Calculated properties

At the r2SCAN molecular dynamics level, a recoiling C atom in SiC (space group P63mc) (4H polytype, on one of the polytype's inequivalent sites, bonded to 4 Si, 192-atom cell at 0 K, kicked along [0.01 0.04 -0.05 1], 69° from pointing at a bonded neighbour, on a line that passes 0.1 Å from the Si atom 3.1 Å ahead, one trajectory after a recoil of 67.5 eV) shows a potential energy relative to the perfect crystal at 2.4 fs of 3.93 eV, a potential energy relative to the perfect crystal at 3.44 fs of 6.57 eV, a potential energy relative to the perfect crystal at 4.86 fs of 12.15 eV, a potential energy relative to the perfect crystal at 7.12 fs of 41.63 eV, a potential energy relative to the perfect crystal at 10.87 fs of 19.04 eV and a potential energy relative to the perfect crystal at 16.29 fs of 21.00 eV.

According to HSE06 hybrid DFT, a substitutional molybdenum impurity at the titanium site (MoTi) in tetragonal TiSrO$_{3}$ (space group I4/mcm) (charge 0, spin 1, about C4h symmetry, nucleus: Ti with 6 O at 1.93 to 2.00 Å, 3.93 Å from the atom with the most spin, mean of 4 alike) (remark: hardly checked against measurements for such a metal; some of the distortion may be the host's own; the orbital term is left out, and may be large) has a ⁴⁷Ti anisotropic hyperfine coupling b (A∥ = a + 2b) of 0.25 MHz.

According to CCSD(T)//ωB97X-D3(BJ), the gas-phase dissociation RhCp(NH3) → Rh(NH3) + Cp (remark: not checked against measurements; spin-contaminated) has a bond dissociation energy at 0 K of 3.64 eV.

According to r2SCAN meta-GGA, an O atom (bonded to 2 In and 2 Zn; 2.93 Å from the defect) at an O vacancy (charge 0; the missing O was bonded to 4 Zn; nearest metals Zn at 1.5 Å, Zn at 1.6 Å, Zn at 1.7 Å, Zn at 2.9 Å and Zn at 3.2 Å) in amorphous 5:1:6 indium-gallium-zinc oxide (remark: such values missed their lab check; a learned potential made the glass) has an oxygen-17 quadrupolar coupling C_Q of -1.74 MHz and an electric field gradient asymmetry parameter of 0.76.